Computed values

Crystal; Case; Functional; d_min(C_ads-Cu_surf) [angstrom]
adsorbed C₂H₅ on bare Cu(111); intact molecule, surface coverage 1.14 nm^-2; rev-vdW-DF2; 2.15